| Crystal | Symmetry | System | Functional | Remark | Result |
|---|---|---|---|---|---|
| AlSSe3W | Amm2 | - | DFT-HSE06 | doubtful: the cell and its end members may not have kept one structure | energy of mixing ΔE_mix (reference states: WAlS4 and WAlSe4, both in space group Cmmm) -38.34 meV/atom |
| HfO8TiW2 | Imm2 | keeping the HfZr2TiO8 lattice | DFT-PBEsol | - | magnetization M 0.02 μB per atom |
| Ag2Cu2LaLuZn6 | Imm2 | -1.6% equibiaxial strain in (010) | SevenNet-l3i5 (machine-learned potential) | - | E(ε) − E(0) 3.509 meV/atom; average of the two in-plane principal stresses (tension taken as positive) -2.037 GPa |
| CoGe4Hf2TiV4 | Amm2 | at 10 gigapascals | PET-OMat-S (machine-learned potential) | - | lowest Γ-point phonon frequency excluding acoustic modes (imaginary reported as negative) 65.66 cm⁻¹ |
| GaGeO3 | P-31m | - | SevenNet-0 (machine-learned potential) | without LO-TO splitting | maximum zone-center phonon frequency (no LO-TO splitting) 701 cm⁻¹ |
| ordered Sn0.5Ge0.5 | P3m1 | +1.5% equibiaxial strain in (11-20) | DFT-PBEsol | - | average volume per atom 29.2 Å³/atom |
| AlAuTi | P-6m2 | - | r2SCAN+rVV10 | - | electronic density of states near the Fermi level (within about 0.2 eV) 0.698 states/eV per atom; average electron speed at the Fermi level 3.372 10⁵ m/s; direction-averaged Drude plasma frequency 3.903 eV; free-carrier plasma energy in the ab plane 3.022 eV; Drude plasma frequency for light polarized along c 5.239 eV; bulk resistivity × MFP, directional mean 13.22 10⁻¹⁶ Ω m² |
| As3CdMgSbSn2 | Cm | - | r2SCAN+rVV10 | doubtful: it includes the strain energy of another functional's geometry | enthalpy of formation -0.21 eV/atom |